First-principles data

| Formula | Space group | Method | Volume [Å³/atom] |
|---|---|---|---|
| barium bismuth tantalum oxide Ba₂BiTaO₆ | R3̄ | PET-MAD-S 1.6 (machine-learned potential) | 15.7 |